Computed values

formula, space group, theory, remark, result, measured
monoclinic Fe(SeO4)F, C2/c, HSE, -, calculated band gap 3.94 eV, -
trigonal PbThI6, P-31c, HSE, -, calculated least direct gap 3.21 eV; calculated band gap with spin-orbit coupling 2.37 eV; calculated least direct gap with spin-orbit coupling 2.52 eV, -
rhombohedral Rb2Mn3Br8, R-3m, r²SCAN+U+rVV10 shifted to the HSE06 gap, -, refractive index at long wavelengths 1.78; electronic permittivity 3.15; refractive index at 589 nm 1.81; birefringence at long wavelengths 0.010; birefringence at 589 nm 0.012; Abbe number 32, -
cubic Tl6MgBr8, Fm-3m, r²SCAN+rVV10, -, electron density of states mass 0.31 m_e; effective density of conduction states at 300 K 4.3e+18 per cm³; distance to the next conduction band 0.39 eV; hole mass 0.75 m_e; hole density of states mass 1.7 m_e; effective density of valence states at 300 K 5.6e+19 per cm³, -
orthorhombic FrTl4Cl5, Immm, HSE, -, calculated band gap 3.57 eV, -
rhombohedral Pu2Br4F, R-3m, r²SCAN+rVV10, -, calculated band gap with spin-orbit coupling 0.00 eV, -
hexagonal Fe4Pd5, P63/mcm, r²SCAN, -, formation energy -0.06 eV per atom, -
Sc6AgZn5, Cmmm, r²SCAN, -, states at the Fermi level per eV per atom of its element (Sc 3d) 1.11; states at the Fermi level per eV per atom of its element (Ag 4d) 0.077; states at the Fermi level per eV per atom of its element (Zn 3d) 0.018, -
Ca4CuAu3, Pmm2, r²SCAN, -, states at the Fermi level per eV per atom of its element (Ca 3d) 0.54; states at the Fermi level per eV per atom of its element (Cu 3d) 0.060; states at the Fermi level per eV per atom of its element (Au 5d) 0.045, -
RbCeSiS4, P21, r²SCAN+rVV10, -, energy above hull 0.0 meV/atom; cohesive energy 4.86 eV/atom; density 3.45 g/cm³, "RbCeSiS4 (orthorhombic): density 3.434 g/cm³ (single crystal, calculated from X-ray cell)"
trigonal K2LiMnH6, P-3m1, r²SCAN shifted to the HSE06 gap, -, refractive index at 589 nm (across c) 1.67; refractive index at 589 nm (along c) 1.71, -
Zr3Rh4Ge4, Immm, r²SCAN, -, interband ε2 (0.5 eV) 42; interband ε2 (0.75 eV) 24; interband ε2 (1 eV) 19; interband ε2 (1.25 eV) 28; interband ε2 (1.5 eV) 28; interband ε2 (2 eV) 24, -
cubic Sr3B2N4, Pm-3m, HSE, -, calculated band gap 3.03 eV, -
monoclinic Li3Pm2SmS6, C2/m, HSE, 4f levels left out, calculated least direct gap 3.14 eV, -
monoclinic Au4GaSn, C2/m, r²SCAN, -, states at the Fermi level per eV per atom of its element (Au 5d) 0.11; states at the Fermi level per eV per atom of its element (Ga 4s) 0.14; states at the Fermi level per eV per atom of its element (Ga 4p) 0.44; states at the Fermi level per eV per atom of its element (Sn 5s) 0.11; states at the Fermi level per eV per atom of its element (Sn 5p) 0.62, -
cubic Fr2RbCeCl6, Fm-3m, r²SCAN+U, -, site moments (Ce) 0.99 μB, -